First-principles data

DFT (PBEsol) run on ScRhCuAl [F-43m] finished: density of states within about 0.4 eV of the Fermi energy = 0.546 states/eV per atom
r2SCAN meta-GGA run on Ba2CaAu [R3m], point defect Rb(Ba) (12-fold site), 25% Rb finished: density of states within about 0.4 eV of the Fermi energy = 0.915 states/eV per atom
r²SCAN+SOC run on PtNiCu2Al6 [P3m1] finished: density of states within about 0.4 eV of the Fermi energy = 0.186 states/eV per atom
HSE06 hybrid DFT run on MgLaSn6 [P4/mmm], neutral La vacancy, 32-atom cell finished: density of states within about 0.4 eV of the Fermi energy = 0.399 states/eV per atom